With r2SCAN+rVV10, we obtain for La2Ce2O7 (Fd-3m) an E_f of -3.7 eV per atom. Calculations on YPdSb (No. 186) with r2SCAN+rVV10 yield an E_f of -1.2 eV per atom. Calculations on Nb₂Mo₃O₁₄ (No. 5) with hybrid DFT (HSE06) yield an E_f of -2.1 eV per atom. Calculations on Ag16CdIn15Se16S15At (P1) with HSEsol yield an E_f of -0.5 eV per atom. With r2SCAN+rVV10, we obtain for Au₃NbTe₄ (No. 215) an E_f of -0.2 eV per atom. Calculations on YCo4Si (Cmmm) with DFT (r2SCAN) yield an E_f of -0.3 eV per atom. With DFT (r2SCAN), we obtain for ZnTa₃Se₆ (No. 182) an E_f of -0.9 eV per atom. Calculations on PbTa₂S₄ (No. 155) with r2SCAN+rVV10 yield an E_f of -1.1 eV per atom.